DFT results

## gaseous SbH(tBu)2, name: bis(tert-butyl)hydridoantimony
ωB97M-V//ωB97X-D3(BJ) results
remark: the ion is at best metastable
Sb-centred 5p character of the orbital holding the additional electron in the structurally relaxed anion: 48 %
C-centred 2p character of the orbital holding the additional electron in the structurally relaxed anion: 21 %
H-centred 1s character of the orbital holding the additional electron in the structurally relaxed anion: 12 %
C-centred 2s character of the orbital holding the additional electron in the structurally relaxed anion: 7 %
excess-electron MO fraction outside the free atoms' occupied AO shells (optimized anion): 10 %
rms radius of the added electron's orbital at the anion equilibrium geometry: 2.4 Å